Calculations on the band of the O-H stretch of hydrogen-bonded OH bonded to Si (the lower in wavenumber of 2 such; one mode per cell) at the reacting site after the step O-H* + O-Ru(C5H5)* → (O)2Ru* + CpH (earlier: RuCp2 binds at O-H and loses Cp as CpH) on a-SiO2 (4.1 OH/nm²) (1.5 nm² cell) with DFT (PBEsol) (remark: such values missed their lab check in r2SCAN+rVV10; one small patch, and a learned potential made the glass; the product may have lower forms) yield a harmonic wavenumber of 3215 cm-1.
Calculations on the band of the antisymmetric deformation of CH3 bonded to O (6 modes per cell) at the reacting site after the step Si-H* + Hf(OMe)4 → Si-Hf(OMe)3* + MeOH on dimerized Si(100) slab (2×1 reconstruction, one terminal H per dimer atom) (1.2 nm² cell) with rev-vdW-DF2 (remark: the product may have lower forms) yield a harmonic wavenumber (intensity-weighted mean) of 1435 cm-1.